DFT results

According to PBE, La1 O6 Ru1 Sr2 [R-3, rhombohedral] ((11-20) in-plane biaxial strain of -1.5%) (remark: doubtful) has a hole effective mass (harmonic mean over directions) of 3.467 m0. According to PBE, Bi2 Fe1 O6 Sc1 [R3, rhombohedral] (remark: doubtful) has a hole effective mass (harmonic mean over directions) of 3.077 m0. According to PBE+D3(BJ), ordered W0.5Mo0.5S2 [Cm, monoclinic] ((100) in-plane biaxial strain of -2.4%) has a hole effective mass (harmonic mean over directions) of 0.799 m0, a strain energy of 19.48 meV/atom and a mean in-plane stress (negative in compression) of -7.635 GPa. At the r²SCAN+D3(BJ) level, Ca2TiSiO6 [Fm-3m] (+3% biaxial strain in the (001) plane) (remark: doubtful) shows a hole effective mass (harmonic mean over directions) of 1.101 m0. At the rev-vdW-DF2 level, Ge4 S1 Se2 Te1 [Pm, monoclinic] ((001) in-plane biaxial strain of +2%, no out-of-plane cell relaxation) shows a hole effective mass (harmonic mean over directions) of 0.892 m0, a strain energy of 4.982 meV/atom and a mean in-plane stress (negative in compression) of 1.647 GPa. According to optB86b-vdW, AlBNP [P-6m2] has a hole effective mass (harmonic mean over directions) of 0.231 m0. According to LDA, ferroelectric LiNbO3 [R3c, rhombohedral] (at 1.5 gigapascals) (remark: doubtful) has a hole effective mass (harmonic mean over directions) of 1.799 m0. According to r²SCAN, 2H-WSSe ((0001) in-plane biaxial strain of -1%) has a hole effective mass (harmonic mean over directions) of 0.717 m0.